Relaxed structures from a DFT study of an O vacancy near the interface of Al2O3 on As-terminated GaAs(001)

They can include metastable forms and reference structures, such as a clean host or a free molecule. Learned potentials proposed many of the starting structures, and made any amorphous part.

A reaction's end (Al56As56Ga48H6O77), relaxed in r2SCAN:
243
Lattice="11.3358 0 0 0 11.3358 0 -0.0883 -0.3394 31.3893" pbc="T T T"
As 9.625 3.476 0.054
As 3.636 3.536 0.273
As 1.12 6.538 0.274
As 7.535 7.311 0.317
As 0.868 0.405 0.384
H 0.054 5.482 0.511
As 10.32 10.026 0.559
As 4.851 10.156 0.742
As 6.56 0.592 0.926
Ga 8.574 5.286 1.407
Ga 11.158 2.524 1.633
Ga 2.701 5.277 1.7
Ga 5.376 2.682 1.762
Ga 0.033 8.073 1.819
Ga 5.892 8.182 1.884
Ga 2.751 11.023 1.893
Ga 8.571 10.944 2.087
As 7.07 3.976 3.012
As 4.232 6.744 3.057
As 9.837 6.683 3.13
As 1.313 3.855 3.162
As 4.12 1.17 3.291
As 9.933 1.165 3.302
As 1.437 9.489 3.258
As 7.139 9.541 3.459
Ga 5.645 5.331 4.506
Ga 8.407 2.576 4.586
Ga 11.267 5.299 4.569
Ga 2.864 8.076 4.627
Ga -0.002 10.975 4.642
Ga 2.707 2.548 4.692
Ga 8.544 8.047 4.726
Ga 5.6 11.042 4.672
As 7.046 1.123 6.036
As 9.85 3.929 6.04
As 4.222 3.954 6.006
As 1.39 6.687 6.01
As 4.209 9.565 6.047
As 1.368 1.059 6.088
As 7.024 6.684 6.054
As 9.932 9.551 6.064
Ga 5.616 2.528 7.442
Ga 8.473 10.995 7.434
Ga 11.261 2.482 7.458
Ga 2.805 5.322 7.466
Ga 8.448 5.307 7.488
Ga 0.013 8.128 7.451
Ga 5.639 8.156 7.453
Ga 2.799 10.979 7.488
As 4.229 1.088 8.866
As 9.867 1.063 8.886
As 1.372 3.889 8.864
As 7.031 3.899 8.897
As 9.892 6.742 8.859
As 4.214 6.756 8.878
As 1.389 9.543 8.89
As 7.06 9.576 8.86
Ga 2.798 2.485 10.293
Ga 8.447 2.478 10.306
Ga 11.287 5.309 10.277
Ga 5.636 5.351 10.294
Ga 2.804 8.152 10.321
Ga 8.479 8.154 10.281
Ga 11.283 10.949 10.287
Ga 5.655 11.013 10.281
As 1.377 1.03 11.668
As 7.076 1.05 11.744
As 4.221 3.94 11.692
As 9.831 3.94 11.702
As 1.377 6.7 11.707
As 7.073 6.747 11.722
As 4.23 9.606 11.691
As 9.857 9.552 11.735
Ga 11.239 2.443 13.004
Ga 5.673 2.549 13.083
Ga 11.26 8.079 13.107
Ga 5.677 8.221 13.084
Ga 2.812 10.999 13.133
Ga 2.797 5.313 13.156
Ga 8.438 5.333 13.22
Ga 8.474 10.964 13.218
As 1.347 3.769 14.418
As 9.936 1.084 14.532
As 4.233 1.189 14.466
As 4.282 6.816 14.503
As 1.367 9.487 14.464
As 7.032 3.878 14.645
As 7.011 9.544 14.643
As 9.903 6.716 14.657
Ga 5.625 -0.171 15.915
Ga 11.238 5.035 15.903
Ga 2.837 8.2 15.936
Ga 0.094 10.976 15.901
Ga 2.77 2.486 15.974
Ga 5.459 5.252 15.981
Ga 8.526 2.439 16.063
Ga 8.556 8.22 16.114
As 1.921 6.072 17.007
As 3.682 10.221 17.193
As 9.553 10.156 17.158
As 1.821 0.621 17.391
As 3.686 4.329 17.426
As 7.11 6.554 17.443
As 6.998 1.105 17.53
As 10.183 3.528 17.481
H 5.916 2.208 17.662
H 6.297 9.293 18.224
H 6.877 9.77 18.197
H 1.444 6.291 18.427
Al 8.78 5.137 18.568
Al 10.006 9.856 19.435
Al 4.188 10.171 19.594
O 9.754 6.094 19.691
Al 6.592 7.048 19.713
O 10.888 8.342 19.943
O 5.291 0.256 20.119
O 8.374 10.129 20.149
O 8.173 4.349 20.157
O 2.231 7.517 20.238
O 2.483 10.373 20.165
Al 7.229 0.122 20.343
O 2.711 1.991 20.274
Al 1.442 0.588 20.428
O 5.463 3.257 20.432
O 5.135 6.303 20.449
Al 1.173 9.079 20.392
O -0.002 10.677 20.445
O 8.235 1.597 20.576
Al 4.428 1.789 20.576
O 0.24 1.983 20.62
O 0.372 4.651 20.636
Al 4.003 7.738 20.614
Al 7.231 3.071 20.82
O 2.849 4.679 20.805
Al 1.584 5.931 20.792
O 7.783 7.698 20.797
Al 1.536 3.28 20.949
Al 9.908 4.755 20.943
Al 9.635 7.415 20.925
Al 4.581 4.727 21.149
Al 9.97 1.658 21.297
Al 7.871 9.223 21.858
O 9.684 3.272 22.073
O 9.607 8.902 22.149
O 7.193 10.91 22.149
O 9.759 6.057 22.181
O 1.054 9.065 22.168
O 1.752 0.633 22.301
O 4.392 1.696 22.351
O 3.784 7.715 22.4
Al 10.926 10.138 22.39
O 10.119 0.415 22.523
O 1.341 6.379 22.513
O 7.002 2.911 22.601
O 1.484 3.456 22.897
O 4.856 4.553 22.857
Al 3.388 0.393 23.03
Al 2.098 7.929 22.99
O 4.121 10.24 22.988
O 6.685 8.508 23.148
Al 4.939 8.799 23.244
Al 8.562 3.065 23.43
Al 5.443 2.599 23.455
Al 1.343 1.817 23.588
Al 1.319 5.075 23.706
Al 7.512 0.225 23.774
Al 9.545 5.941 23.906
O 11.204 10.34 24.195
O 8.627 1.557 24.257
O 6.007 0.942 24.377
O 8.498 4.518 24.373
Al 10.045 0.418 24.547
O 2.742 1.143 24.509
O 8.755 7.397 24.456
O -0.04 1.816 24.622
Al 4.608 5.068 24.592
O 2.768 5.607 24.598
O 8.657 10.417 24.577
O 11.107 5.378 24.655
O 2.074 8.489 24.658
Al 6.743 7.667 24.813
O 4.944 3.327 24.95
O 4.936 8.239 24.924
O 6.292 5.936 25.026
Al 9.122 8.889 25.345
Al 0.788 9.516 25.39
Al 7.506 4.899 25.844
Al 3.498 8.999 25.793
Al 5.609 0.366 26.011
O 4.25 10.594 25.969
Al 2.853 0.547 26.195
O 7.571 8.52 26.263
O 10.736 8.745 26.288
Al -0.019 1.994 26.403
Al 2.74 6.035 26.384
O 1.902 10.354 26.396
O 10.301 0.524 26.513
O 4.161 5.048 26.497
Al 10.829 5.129 26.487
O 8.998 5.632 26.613
Al 4.732 3.39 26.728
O 4.461 1.521 26.845
O 1.708 1.879 26.828
O 6.992 0.06 26.937
O 10.617 3.477 26.974
O 6.562 3.833 26.961
O 1.144 5.616 26.97
O 3.173 7.688 26.963
Al 7.709 8.407 27.99
Al 11.121 8.69 28.106
Al 10.331 0.322 28.283
O 3.758 3.159 28.428
Al 8.84 5.667 28.393
O 7.423 6.742 28.494
Al 1.73 2.37 28.574
O 9.407 8.609 28.615
Al 6.945 0.142 28.654
O 11.205 1.78 28.734
Al 6.82 3.577 28.736
O 10.555 5.525 28.676
O 1.047 7.629 28.683
O 0.195 10.346 28.669
Al 4.446 1.404 28.753
Al 2.966 7.717 28.758
O 8.489 4.03 28.88
Al 1.052 5.748 28.908
O 5.144 -0.232 29.003
O 6.241 1.937 28.996
O 8.804 0.018 29.122
O 2.663 0.895 29.074
Al 10.545 3.545 29.075
O 2.916 5.906 29.077
O 1.068 3.904 29.153
O 7.108 9.538 29.229
O 4.847 7.796 29.29
O 5.668 4.864 29.396
O 2.947 9.436 29.377
Al 3.909 4.497 29.635
Al 1.752 10.749 29.56
Al 6.108 6.574 29.743
Al 4.762 9.552 29.741
Al 8.801 9.729 29.961
H 6.853 0.418 30.86

A reaction's end (Al56As56Ga48H6O77), relaxed in r2SCAN:
243
Lattice="11.3358 0 0 0 11.3358 0 -0.0883 -0.3394 31.3893" pbc="T T T"
As 9.626 3.452 0.042
As 3.651 3.517 0.253
As 1.135 6.52 0.28
As 7.541 7.289 0.308
As 0.885 0.394 0.382
H 0.067 5.464 0.509
As 10.339 10.008 0.555
As 4.862 10.138 0.738
As 6.572 0.572 0.927
Ga 8.582 5.262 1.398
Ga 11.168 2.502 1.618
Ga 2.714 5.249 1.695
Ga 5.387 2.663 1.755
Ga 0.047 8.052 1.822
Ga 5.904 8.16 1.878
Ga 2.766 11.003 1.889
Ga 8.589 10.919 2.085
As 7.084 3.949 3.008
As 4.248 6.715 3.052
As 9.849 6.655 3.123
As 1.326 3.825 3.154
As 4.136 1.147 3.287
As 9.949 1.143 3.297
As 1.454 9.466 3.256
As 7.154 9.514 3.453
Ga 5.661 5.302 4.502
Ga 8.422 2.546 4.584
Ga 11.282 5.269 4.563
Ga 2.88 8.046 4.622
Ga 0.013 10.949 4.638
Ga 2.721 2.519 4.688
Ga 8.558 8.017 4.72
Ga 5.616 11.013 4.669
As 7.066 1.089 6.034
As 4.24 3.921 6.002
As 9.87 3.895 6.037
As 7.043 6.65 6.049
As 1.409 6.652 6.006
As 4.229 9.529 6.043
As 1.388 1.025 6.084
As 9.951 9.517 6.058
Ga 5.634 2.491 7.439
Ga 0.03 8.092 7.446
Ga 8.493 10.956 7.433
Ga 11.281 2.445 7.456
Ga 2.825 5.284 7.463
Ga 8.467 5.271 7.485
Ga 5.659 8.117 7.451
Ga 2.818 10.942 7.484
As 4.25 1.047 8.862
As 9.893 1.021 8.883
As 1.397 3.847 8.862
As 7.054 3.858 8.893
As 4.24 6.712 8.877
As 9.914 6.702 8.857
As 1.41 9.503 8.883
As 7.084 9.531 8.859
Ga 2.82 2.439 10.294
Ga 8.472 2.435 10.3
Ga -0.026 5.266 10.273
Ga 5.66 5.302 10.297
Ga 2.827 8.109 10.312
Ga 8.501 8.107 10.286
Ga -0.028 10.904 10.288
Ga 5.678 10.969 10.275
As 1.405 0.981 11.675
As 7.105 1.002 11.734
As 4.25 3.883 11.698
As 9.857 3.892 11.697
As 1.407 6.654 11.697
As 7.1 6.69 11.728
As 9.885 9.505 11.736
As 4.253 9.558 11.682
Ga 11.262 2.397 13.005
Ga 5.71 2.488 13.088
Ga 2.82 5.262 13.149
Ga 11.289 8.023 13.101
Ga 5.696 8.171 13.076
Ga 2.846 10.946 13.139
Ga 8.471 5.273 13.231
Ga 8.497 10.919 13.214
As 1.374 3.721 14.417
As 9.958 1.039 14.535
As 4.286 1.116 14.48
As 4.309 6.755 14.494
As 1.392 9.435 14.465
As 7.047 9.481 14.627
As 7.062 3.81 14.655
As 9.943 6.663 14.651
Ga 11.25 4.967 15.912
Ga 2.829 8.096 15.92
Ga 0.104 10.92 15.9
Ga 5.672 11.068 15.934
Ga 2.817 2.44 15.953
Ga 5.516 5.22 15.982
Ga 8.562 2.381 16.096
Ga 8.561 8.136 16.106
As 1.952 5.983 17.022
As 9.555 10.093 17.128
As 3.684 10.14 17.173
As 1.84 0.599 17.365
As 3.74 4.264 17.416
As 7.158 6.504 17.407
As 10.195 3.493 17.52
As 7.037 0.989 17.563
H 5.95 2.089 17.722
H 1.5 6.221 18.451
Al 8.778 5.141 18.585
H 6.009 8.97 19.244
Al 9.98 9.888 19.418
Al 6.551 7.457 19.53
Al 4.082 10.437 19.515
O 9.759 6.111 19.692
O 10.856 8.386 19.964
O 5.209 0.404 20.108
O 8.386 10.189 20.147
O 8.189 4.348 20.169
O 2.156 7.604 20.222
O 2.42 10.48 20.168
Al 7.207 0.159 20.26
O 2.666 2.078 20.309
O 5.082 6.549 20.295
Al 1.111 9.17 20.406
O -0.047 10.735 20.442
Al 1.378 0.666 20.453
O 5.434 3.395 20.483
O 8.174 1.645 20.6
Al 4.387 1.94 20.618
O 0.19 2.046 20.643
H 4.456 9.186 20.561
O 0.338 4.689 20.66
Al 3.845 7.721 20.714
O 2.834 4.806 20.783
Al 1.511 5.999 20.778
O 7.788 7.736 20.769
Al 7.193 3.134 20.869
Al 9.594 7.437 20.918
Al 1.508 3.351 20.973
Al 9.87 4.781 20.959
Al 4.593 4.942 21.107
Al 9.915 1.696 21.31
Al 7.847 9.249 21.818
O 9.641 3.302 22.108
O 7.146 10.931 22.114
O 9.722 6.087 22.186
O 9.575 8.933 22.173
O 1.022 9.138 22.183
O 1.701 0.694 22.314
O 4.367 1.737 22.388
Al 10.868 10.177 22.414
O 10.064 0.45 22.538
O 1.276 6.445 22.506
O 3.697 7.782 22.456
O 6.947 2.935 22.654
O 4.848 5.039 22.791
O 1.472 3.509 22.906
Al 3.328 0.418 23.017
Al 2.018 7.982 23.035
O 4.108 10.292 23.03
O 6.649 8.545 23.141
Al 4.905 8.836 23.273
Al 8.529 3.09 23.465
Al 1.32 1.874 23.615
Al 5.505 2.382 23.558
Al 7.537 0.194 23.741
Al 1.293 5.133 23.7
Al 9.515 5.971 23.906
O 11.19 10.398 24.21
O 8.586 1.571 24.275
O 6.024 0.863 24.416
O 8.483 4.547 24.399
O 2.723 1.167 24.514
Al 4.612 5.165 24.526
O 8.73 7.424 24.466
Al 10.028 0.46 24.581
O -0.066 1.866 24.647
O 2.717 5.675 24.6
O 8.656 10.429 24.588
O 11.081 5.414 24.651
O 2.033 8.548 24.693
O 4.934 3.391 24.836
Al 6.736 7.699 24.81
O 4.916 8.266 24.942
O 6.296 5.988 25.077
Al 9.107 8.906 25.364
Al 0.757 9.582 25.423
Al 3.478 9.005 25.813
Al 7.501 4.946 25.866
O 4.221 10.597 26.022
Al 5.611 0.32 26.064
Al 2.837 0.578 26.203
O 7.554 8.553 26.273
O 10.717 8.777 26.303
Al -0.031 2.022 26.441
Al 2.712 6.042 26.383
O 1.862 10.417 26.433
O 10.284 0.547 26.523
O 4.139 5.056 26.452
Al 10.812 5.15 26.47
O 9.003 5.669 26.638
Al 4.729 3.414 26.651
O 4.48 1.552 26.808
O 1.711 1.932 26.813
O 6.544 3.834 26.93
O 7.004 0.047 26.974
O 10.597 3.511 26.99
O 1.112 5.639 26.983
O 3.15 7.695 26.97
Al 7.692 8.426 27.998
Al 11.105 8.701 28.122
Al 10.322 0.334 28.294
O 3.738 3.17 28.403
Al 8.836 5.689 28.422
O 7.408 6.757 28.492
Al 1.757 2.404 28.559
O 9.392 8.615 28.625
Al 6.945 0.158 28.69
Al 4.447 1.429 28.742
O 11.212 1.796 28.703
Al 6.798 3.594 28.713
O 10.541 5.534 28.745
O 1.034 7.644 28.7
O 0.179 10.357 28.679
Al 2.956 7.727 28.764
O 8.459 4.051 28.878
Al 1.036 5.763 28.924
O 5.136 -0.212 29.002
O 2.664 0.905 29.039
O 6.234 1.953 28.993
O 8.804 0.026 29.147
Al 10.549 3.565 29.078
O 2.906 5.916 29.069
O 1.071 3.918 29.158
O 4.838 7.806 29.287
O 7.097 9.548 29.251
O 5.648 4.877 29.371
O 2.946 9.45 29.369
Al 1.752 10.764 29.54
Al 3.897 4.503 29.617
Al 6.096 6.58 29.737
Al 4.762 9.564 29.735
Al 8.796 9.731 29.977
H 6.863 0.407 30.858

A reaction's end (Al56As56Ga48H6O77), relaxed in r2SCAN:
243
Lattice="11.3358 0 0 0 11.3358 0 -0.0883 -0.3394 31.3893" pbc="T T T"
As 9.625 3.476 0.053
As 3.636 3.535 0.272
As 1.121 6.537 0.273
As 7.537 7.311 0.316
As 0.868 0.405 0.385
H 0.054 5.481 0.511
As 10.32 10.026 0.559
As 4.852 10.156 0.742
As 6.561 0.592 0.926
Ga 8.573 5.285 1.406
Ga 11.158 2.524 1.632
Ga 2.701 5.277 1.699
Ga 5.377 2.682 1.762
Ga 0.034 8.072 1.818
Ga 5.893 8.182 1.883
Ga 2.752 11.023 1.893
Ga 8.572 10.943 2.087
As 7.07 3.976 3.012
As 4.233 6.744 3.057
As 9.837 6.682 3.129
As 1.313 3.854 3.161
As 4.12 1.169 3.291
As 9.933 1.165 3.302
As 1.437 9.488 3.258
As 7.14 9.541 3.459
Ga 5.646 5.331 4.505
Ga 8.407 2.575 4.586
Ga 11.268 5.298 4.569
Ga 2.864 8.075 4.626
Ga -0.002 10.974 4.642
Ga 2.708 2.547 4.692
Ga 8.544 8.046 4.725
Ga 5.6 11.041 4.671
As 7.046 1.123 6.035
As 9.851 3.928 6.04
As 4.222 3.954 6.006
As 1.391 6.686 6.009
As 4.209 9.564 6.046
As 1.369 1.058 6.088
As 7.024 6.683 6.053
As 9.933 9.55 6.064
Ga 5.616 2.527 7.442
Ga 8.473 10.994 7.434
Ga 11.261 2.481 7.458
Ga 2.806 5.321 7.465
Ga 8.448 5.306 7.487
Ga 0.013 8.127 7.45
Ga 5.639 8.155 7.452
Ga 2.8 10.977 7.488
As 4.23 1.087 8.865
As 9.867 1.062 8.885
As 1.373 3.888 8.863
As 7.032 3.898 8.896
As 9.893 6.74 8.858
As 4.215 6.755 8.878
As 1.389 9.542 8.889
As 7.06 9.575 8.86
Ga 2.798 2.484 10.292
Ga 8.447 2.477 10.306
Ga 5.637 5.35 10.294
Ga 11.287 5.308 10.277
Ga 2.805 8.151 10.321
Ga 8.48 8.153 10.281
Ga 11.283 10.947 10.286
Ga 5.656 11.011 10.28
As 1.377 1.029 11.667
As 7.076 1.049 11.743
As 4.221 3.939 11.692
As 9.831 3.939 11.702
As 1.377 6.699 11.706
As 7.074 6.745 11.721
As 4.23 9.604 11.69
As 9.858 9.551 11.734
Ga 11.239 2.442 13.004
Ga 5.674 2.547 13.083
Ga 11.261 8.078 13.106
Ga 5.677 8.219 13.084
Ga 2.812 10.997 13.132
Ga 2.797 5.311 13.156
Ga 8.438 5.332 13.22
Ga 8.474 10.963 13.217
As 1.347 3.768 14.418
As 9.937 1.083 14.531
As 4.233 1.187 14.465
As 4.281 6.815 14.502
As 1.368 9.486 14.463
As 7.032 3.877 14.645
As 7.011 9.543 14.642
As 9.904 6.715 14.657
Ga 5.625 -0.173 15.915
Ga 11.238 5.034 15.904
Ga 2.837 8.198 15.935
Ga 0.094 10.974 15.901
Ga 2.771 2.485 15.973
Ga 5.459 5.251 15.981
Ga 8.526 2.438 16.063
Ga 8.556 8.22 16.113
As 1.922 6.07 17.007
As 3.682 10.22 17.193
As 9.553 10.156 17.157
As 1.821 0.62 17.39
As 3.686 4.327 17.425
As 7.109 6.556 17.443
As 6.999 1.102 17.529
As 10.182 3.528 17.482
H 5.917 2.204 17.662
H 6.296 9.288 18.225
H 6.87 9.772 18.2
H 1.447 6.289 18.428
Al 8.78 5.138 18.569
Al 10.005 9.857 19.434
Al 4.188 10.172 19.594
O 9.753 6.095 19.691
Al 6.591 7.05 19.713
O 10.888 8.343 19.944
O 5.29 0.257 20.119
O 8.374 10.13 20.15
O 8.172 4.351 20.157
O 2.231 7.518 20.238
O 2.482 10.374 20.165
Al 7.229 0.123 20.343
O 2.71 1.992 20.275
Al 1.441 0.589 20.429
O 5.462 3.258 20.433
O 5.135 6.304 20.449
Al 1.172 9.08 20.392
O -0.002 10.678 20.446
O 8.234 1.598 20.576
Al 4.428 1.79 20.576
O 0.239 1.984 20.62
O 0.371 4.652 20.636
Al 4.003 7.739 20.614
Al 7.23 3.072 20.821
O 2.849 4.681 20.804
Al 1.583 5.932 20.792
O 7.782 7.699 20.797
Al 1.535 3.281 20.95
Al 9.907 4.757 20.943
Al 9.635 7.416 20.925
Al 4.58 4.728 21.149
Al 9.969 1.659 21.297
Al 7.87 9.224 21.858
O 9.683 3.273 22.074
O 9.607 8.903 22.149
O 7.192 10.911 22.149
O 9.758 6.058 22.182
O 1.054 9.066 22.169
O 1.751 0.634 22.302
O 4.391 1.697 22.352
O 3.784 7.716 22.4
Al 10.925 10.139 22.39
O 10.119 0.416 22.524
O 1.34 6.381 22.514
O 7.002 2.912 22.601
O 1.483 3.457 22.898
O 4.855 4.555 22.857
Al 3.387 0.394 23.03
Al 2.098 7.93 22.99
O 4.12 10.241 22.989
O 6.685 8.509 23.148
Al 4.939 8.8 23.243
Al 8.561 3.066 23.43
Al 5.443 2.599 23.456
Al 1.343 1.818 23.589
Al 1.319 5.076 23.707
Al 7.512 0.226 23.774
Al 9.545 5.942 23.907
O 11.204 10.341 24.195
O 8.627 1.558 24.257
O 6.007 0.943 24.378
O 8.497 4.519 24.373
Al 10.045 0.419 24.548
O 2.741 1.143 24.51
O 8.754 7.398 24.456
O -0.04 1.817 24.622
Al 4.607 5.069 24.592
O 2.768 5.608 24.598
O 8.656 10.418 24.577
O 11.107 5.379 24.656
O 2.074 8.49 24.658
Al 6.743 7.668 24.813
O 4.943 3.328 24.95
O 4.936 8.24 24.924
O 6.292 5.937 25.027
Al 9.121 8.89 25.346
Al 0.787 9.517 25.39
Al 7.506 4.899 25.844
Al 3.498 9 25.793
Al 5.609 0.367 26.012
O 4.25 10.595 25.969
Al 2.852 0.548 26.195
O 7.57 8.521 26.264
O 10.736 8.746 26.288
Al -0.019 1.995 26.404
Al 2.74 6.035 26.385
O 1.902 10.356 26.397
O 10.301 0.525 26.514
O 4.161 5.049 26.498
Al 10.829 5.13 26.488
O 8.997 5.633 26.613
Al 4.732 3.391 26.728
O 4.461 1.522 26.846
O 1.708 1.881 26.828
O 6.991 0.061 26.938
O 10.617 3.478 26.974
O 6.562 3.833 26.961
O 1.144 5.617 26.97
O 3.173 7.689 26.963
Al 7.708 8.408 27.991
Al 11.12 8.691 28.106
Al 10.331 0.323 28.283
O 3.757 3.16 28.428
Al 8.839 5.668 28.394
O 7.422 6.743 28.494
Al 1.731 2.371 28.574
O 9.407 8.61 28.615
Al 6.945 0.143 28.655
O 11.205 1.78 28.734
Al 6.82 3.577 28.737
O 10.555 5.526 28.675
O 1.046 7.63 28.683
O 0.195 10.347 28.669
Al 4.446 1.404 28.754
Al 2.966 7.718 28.758
O 8.489 4.031 28.88
Al 1.051 5.749 28.909
O 5.144 -0.231 29.003
O 6.241 1.937 28.996
O 8.804 0.019 29.123
O 2.663 0.895 29.073
Al 10.545 3.546 29.075
O 2.916 5.907 29.077
O 1.067 3.905 29.154
O 7.108 9.539 29.229
O 4.847 7.797 29.29
O 5.667 4.864 29.396
O 2.947 9.437 29.377
Al 3.909 4.498 29.635
Al 1.752 10.75 29.56
Al 6.108 6.575 29.744
Al 4.762 9.553 29.741
Al 8.801 9.73 29.961
H 6.853 0.418 30.86

A reaction's end (Al56As56Ga48H6O77), relaxed in r2SCAN:
243
Lattice="11.3358 0 0 0 11.3358 0 -0.0883 -0.3394 31.3893" pbc="T T T"
As 9.63 3.482 0.055
As 3.633 3.539 0.278
As 1.119 6.545 0.267
As 7.539 7.322 0.317
As 0.871 0.414 0.38
H 0.053 5.49 0.514
As 10.325 10.036 0.565
As 4.853 10.168 0.741
As 6.562 0.603 0.921
Ga 8.579 5.299 1.405
Ga 11.163 2.539 1.635
Ga 2.705 5.293 1.693
Ga 5.379 2.694 1.759
Ga 0.037 8.087 1.814
Ga 5.896 8.199 1.883
Ga 2.752 11.039 1.891
Ga 8.573 10.961 2.084
As 7.068 3.997 3.007
As 9.838 6.703 3.126
As 4.231 6.765 3.052
As 1.315 3.879 3.159
As 4.119 1.189 3.288
As 9.931 1.185 3.3
As 1.435 9.507 3.255
As 7.14 9.562 3.456
Ga 5.645 5.357 4.5
Ga 8.406 2.601 4.58
Ga 11.268 5.324 4.565
Ga 2.864 8.1 4.622
Ga -0.003 10.998 4.638
Ga 2.709 2.573 4.686
Ga 8.546 8.071 4.721
Ga 5.6 11.066 4.666
As 7.041 1.153 6.029
As 4.217 3.986 6
As 9.846 3.959 6.032
As 1.386 6.717 6.005
As 7.019 6.716 6.047
As 4.204 9.596 6.038
As 1.364 1.09 6.08
As 9.928 9.58 6.06
Ga 11.257 2.517 7.449
Ga 5.612 2.562 7.434
Ga 0.009 8.161 7.445
Ga 5.633 8.194 7.444
Ga 8.469 11.029 7.428
Ga 8.444 5.34 7.478
Ga 2.801 5.356 7.46
Ga 2.796 11.014 7.478
As 4.219 1.129 8.856
As 9.86 1.105 8.876
As 1.362 3.93 8.856
As 7.024 3.938 8.885
As 4.205 6.8 8.868
As 9.884 6.778 8.851
As 1.382 9.584 8.878
As 7.048 9.617 8.852
Ga 2.789 2.53 10.281
Ga 8.442 2.524 10.296
Ga 11.277 5.35 10.274
Ga 5.63 5.398 10.277
Ga 2.794 8.197 10.313
Ga 8.465 8.19 10.268
Ga 11.277 10.991 10.273
Ga 5.648 11.063 10.273
As 1.364 1.08 11.656
As 7.062 1.112 11.734
As 4.209 3.997 11.671
As 9.814 3.989 11.701
As 1.361 6.752 11.698
As 7.064 6.782 11.714
As 9.839 9.599 11.708
As 4.221 9.653 11.679
Ga 11.224 2.49 12.996
Ga 5.674 2.638 13.069
Ga 2.789 5.367 13.14
Ga 11.222 8.123 13.088
Ga 5.667 8.263 13.066
Ga 2.808 11.058 13.115
Ga 8.424 5.379 13.236
Ga 8.461 11.012 13.189
As 4.239 1.269 14.429
As 1.327 3.837 14.394
As 1.331 9.547 14.418
As 9.903 1.134 14.515
As 4.281 6.861 14.493
As 7.016 9.581 14.613
As 7.007 3.947 14.683
As 9.87 6.784 14.667
Ga 5.652 -0.113 15.844
Ga 2.773 2.576 15.93
Ga 11.203 5.086 15.886
Ga 2.778 8.224 15.864
Ga 0.062 11.031 15.868
Ga 8.497 2.47 16.072
Ga 5.472 5.37 16.051
Ga 8.52 8.282 16.154
As 1.885 6.129 16.985
As 3.625 10.323 16.988
As 9.569 10.199 17.176
As 1.795 0.718 17.311
As 3.657 4.398 17.424
As 6.993 1.062 17.542
As 10.132 3.596 17.469
As 7.063 6.725 17.577
H 5.892 2.145 17.709
H 1.416 6.4 18.394
Al 8.739 5.196 18.612
H 4.129 8.704 19.346
Al 3.99 10.377 19.318
Al 9.981 9.806 19.446
O 9.801 6.054 19.727
Al 6.567 7.201 19.912
O 10.89 8.308 19.942
O 5.205 0.191 20.079
O 8.316 10.006 20.124
O 2.414 10.356 20.118
O 8.186 4.31 20.165
Al 7.218 0.041 20.324
O 2.697 1.933 20.283
O 2.211 7.456 20.267
O 5.469 3.198 20.427
O 5.102 6.222 20.403
Al 1.155 9.026 20.393
Al 1.398 0.556 20.465
O -0.044 10.653 20.47
O 8.228 1.527 20.561
Al 4.416 1.753 20.588
O 0.227 1.95 20.629
O 0.386 4.597 20.648
Al 4 7.641 20.594
H 5.717 8.52 20.651
Al 7.244 3.021 20.811
O 2.854 4.617 20.824
Al 1.59 5.871 20.825
O 7.907 7.556 20.947
Al 1.539 3.235 20.965
Al 9.921 4.706 20.952
Al 9.702 7.359 20.985
Al 4.591 4.672 21.139
Al 9.957 1.61 21.299
Al 7.891 9.154 21.875
O 9.676 3.221 22.071
O 7.207 10.865 22.137
O 9.852 5.992 22.22
O 9.646 8.891 22.174
O 1.07 9.046 22.166
O 1.745 0.591 22.317
O 4.39 1.666 22.357
O 3.8 7.741 22.354
Al 10.942 10.127 22.407
O 10.118 0.394 22.546
O 1.371 6.344 22.539
O 7.011 2.861 22.593
O 1.489 3.417 22.915
O 4.875 4.522 22.853
Al 3.393 0.359 23.038
Al 2.116 7.91 22.982
O 4.15 10.22 22.962
O 6.722 8.495 23.198
Al 4.977 8.785 23.228
Al 8.565 3.024 23.433
Al 5.458 2.557 23.456
Al 1.342 1.78 23.608
Al 1.334 5.038 23.732
Al 7.526 0.183 23.765
Al 9.574 5.893 23.933
O 11.232 10.333 24.207
O 8.625 1.523 24.273
O 6.017 0.899 24.37
O 8.509 4.476 24.376
O 2.745 1.103 24.517
O 8.782 7.354 24.465
Al 10.049 0.392 24.568
O -0.04 1.795 24.641
Al 4.627 5.032 24.591
O 2.793 5.571 24.607
O 8.674 10.385 24.584
O 11.131 5.334 24.691
O 2.091 8.468 24.651
Al 6.75 7.632 24.828
O 4.96 3.291 24.949
O 4.934 8.196 24.904
O 6.306 5.9 25.031
Al 9.134 8.851 25.343
Al 0.804 9.49 25.396
Al 7.519 4.86 25.845
Al 3.514 8.963 25.786
Al 5.622 0.332 26.008
O 4.263 10.559 25.96
Al 2.863 0.513 26.204
O 7.582 8.487 26.266
O 10.75 8.718 26.289
Al -0.01 1.966 26.421
Al 2.766 5.999 26.393
O 1.917 10.32 26.41
O 10.308 0.497 26.529
O 4.187 5.014 26.504
Al 10.848 5.103 26.522
O 9.004 5.597 26.613
Al 4.75 3.355 26.729
O 4.472 1.487 26.845
O 1.719 1.849 26.838
O 7.003 0.031 26.937
O 10.626 3.447 27.001
O 6.577 3.796 26.965
O 1.174 5.579 26.981
O 3.193 7.658 26.964
Al 7.721 8.385 27.993
Al 11.132 8.666 28.108
Al 10.341 0.294 28.297
O 3.775 3.131 28.432
Al 8.847 5.644 28.39
O 7.434 6.72 28.498
Al 1.743 2.345 28.584
O 10.57 5.511 28.648
O 9.419 8.588 28.62
Al 6.956 0.115 28.654
O 11.22 1.749 28.747
Al 6.833 3.551 28.741
O 1.062 7.605 28.678
O 0.206 10.319 28.678
Al 4.459 1.377 28.754
Al 2.979 7.696 28.758
O 8.501 4.01 28.885
Al 1.07 5.725 28.912
O 5.155 -0.258 28.998
O 6.252 1.911 28.997
O 8.812 -0.005 29.131
O 2.678 0.871 29.083
Al 10.556 3.517 29.071
O 2.933 5.885 29.081
O 1.077 3.881 29.161
O 7.117 9.515 29.23
O 4.857 7.777 29.293
O 5.684 4.842 29.401
O 2.956 9.413 29.382
Al 3.925 4.475 29.634
Al 1.762 10.727 29.567
Al 6.118 6.555 29.746
Al 4.771 9.532 29.744
Al 8.807 9.703 29.969
H 6.854 0.427 30.855
